Simulation summary

CoAl₇ (P2/m, No. 10) by DFT (PBE) -> average DOS within approximately ±0.2 eV of the Fermi level 0.469 states/eV per atom